First-principles data

HF<sub>2</sub>⁻-induced cleavage of the Si-C bond of Si(OH)<sub>3</sub>-CF<sub>3</sub> in water (cluster model of an as-deposited or plasma-treated low-k film), associative attack at 1 molar etchant, with 3 more water molecules included explicitly; ωB97M-V/SMD//B3LYP-D4 (remark: this method missed its lab check); Gibbs energy barrier at 25 °C (largest rise from the reactants or any minimum reached first): 66.9 kJ/mol; log10 of the Eyring rate per bond in s⁻¹ (25 °C, 1 mol/L of etchant): 1.1; log10 of the second-order Eyring rate constant per bond in L mol⁻¹ s⁻¹ (25 °C, dilute limit): 3.7
polar orthorhombic (Pca21) ZrO2 with Gd on 12.5% of the cation sites and compensating vacancies on 3.12% of the O sites, clamped to the polar phase's (001) plane at -2% biaxial strain, in its own lowest orientation, one quasi-random Zr28Gd4O62 cell; r2SCAN+rVV10; effective coordination number of Gd: 6.9; mean bond length of Gd: 2.324 Å; effective coordination number of Zr: 6.5; mean bond length of Zr: 2.132 Å; effective coordination number of O: 3.3; mean bond length of O: 2.145 Å
OH/H-terminated Si(100)-(2×1) (one of each per dimer, all OH on the same side of the dimer row), C atom (bonded to 3 H and B; one of 3 alike) of intact adsorbed BMe3, adsorption density 0.85 nm⁻²; r2SCAN+rVV10 (remark: the surface is metastable, as it has a lower form); shortest bond length C-H: 1.09 Å; longest bond length C-H: 1.10 Å; bond length C-B: 1.61 Å; height above the adsorbate-free surface's top heavy atom: 1.0 Å
amorphous In-Ga oxide (In:Ga = 1:2), O atom (bonded to 2 In and 2 Ga; 3.68 Å from the defect) at an O vacancy holding two H (charge +2; as one H on metal and a hydroxyl; the missing O was bonded to 1 In and 2 Ga; nearest metals Ga at 1.9 Å, In at 2.2 Å, Ga at 2.5 Å, Ga at 2.8 Å and Ga at 3.6 Å); r²SCAN (remark: such values missed their lab check; a learned potential made the glass); quadrupole coupling C_Q of ¹⁷O: -1.91 MHz; field-gradient asymmetry η: 0.71
bare Nb(110) substrate, ordered monolayer of the thiol C12H26S (R-SH → RS* + ½ H2, R = dodecyl), grafting density 3.72 molecules/nm², 2 per simulation cell; r2SCAN+rVV10 on rev-vdW-DF2 geometries (remark: this kind of calculation missed its lab check; such changes were mostly too negative); change in work function on coating: -2.03 eV
bilayer of MoSiGeN4 (N-Ge-N-Mo-N-Si-N from the bottom) on MoSiGeN4 (N-Si-N-Mo-N-Ge-N from the bottom) midway between AbBcBbA BcCaCcB and AbBcBbA CaAbAaC stacking, site order: bottom to top, uppercase = anion; rev-vdW-DF2 (remark: not checked against measurements); energy relative to AbBcBbA BcCaCcB stacking: 12.02 meV per unit cell; interlayer spacing between the facing atomic planes: 2.980 Å
3C-GaP, interstitial antimony, in the energetically most favorable arrangement on its migration route; HSE06 (remark: a rival form or path lies close; not checked against measurements); lowest principal value of the elastic dipole (positive if it expands the crystal) (charge -1, Fermi level at the valence band top): 15.6 eV; middle principal value of the elastic dipole (positive if it expands the crystal) (charge -1, Fermi level at the valence band top): 18.5 eV; highest principal value of the elastic dipole (positive if it expands the crystal) (charge -1, Fermi level at the valence band top): 26.4 eV
polar orthorhombic (Pca21) Hf0.5Zr0.5O2 with Sc on 12.5% of the cation sites and W on 6.25% of the cation sites, stress-free, one quasi-random Hf13Zr13Sc4W2O64 cell, uniform polarization reversal through the tetragonal structure; r2SCAN+rVV10 (remark: not checked against measurements; the tetragonal structure is distorted); switching barrier: 42.5 meV per formula unit; energy of the reversed state relative to the start, with the dopants left in place: 2.2 meV per formula unit; spontaneous polarization (half the charge switched along c): 51.0 μC/cm²
adsorbate-free β-Si<sub>3</sub>N<sub>4</sub>(0001), surface Si atom (bonded to 3 N, and to C of the adsorbate; 0.3 Å below the adsorbate-free surface's top heavy atom) beside reacted hexafluoroacetylacetone (enol) (split into C5HF6O2 (on N and Si) and H (on N)), adsorption density 0.67 nm⁻²; r2SCAN on r2SCAN+rVV10 geometries (remark: the surface is metastable, as it has a lower form; other products may be lower); Bader charge of Si (ground state): 2.96 e; Bader charge of Si (with the core hole, counting its charge): 2.62 e
amorphous mixed oxide of indium, gallium and zinc in the atomic proportions 1:4:1, Ga atom (neighbours O at 1.79, 1.83 and 1.83 Å; H at 1.76 Å; nearest metal Ga at 3.16 Å; 1.76 Å from the defect) at an O vacancy holding one H (charge +1; as H on metal; the missing O was bonded to 3 Ga; nearest metals Ga at 1.8 Å, Ga at 2.0 Å, Ga at 2.5 Å, Ga at 3.4 Å and In at 3.6 Å); LAK on r2SCAN geometries (remark: such values missed their lab check; a learned potential made the glass); quadrupole coupling C_Q of ⁷¹Ga: 22.7 MHz; field-gradient asymmetry η: 0.40
monoclinic Ga<sub>2</sub>O<sub>3</sub>, complex of a lithium substitutional on gallium and a beryllium substitutional on gallium, charge 0, spin 1/2, on the Ga site with 4 O at a mean 1.84 Å and the Ga site with 4 O at a mean 1.84 Å, about C1 symmetry, nucleus: Ga with 6 O at 1.94 to 2.08 Å, 1.96 Å from the atom with the most spin; PBEsol on HSE06 geometries (remark: the isotropic part lacks core polarization); isotropic ⁶⁹Ga hyperfine coupling a: -54.0 MHz; axial ⁶⁹Ga hyperfine coupling b (A∥ = a + 2b): 0.53 MHz
a bilayer of H-MoSTe (S-Mo-Te from the bottom) in AbA BcB stacking, sites lettered from the bottom, anions in capitals; optB86b-vdW (remark: not checked against measurements; rough, as the gap is nearly or fully closed); calculated band gap: 0.04 eV